Crystal & Symmetry & Method & Visible light transmittance of a 10 nm film [%] & Bandwidth of hyperbolic dispersion [eV] & Average interband dielectric loss factor ε″ over the 800–2500 nm band \\
\hline
Ca3Ge2N2 & P21/m & r2SCAN & 55 & 1.02 & 1.5 \\
BaSrAu2Ga2 & P-3m1 & r2SCAN & 42 & 0.00 & 23 \\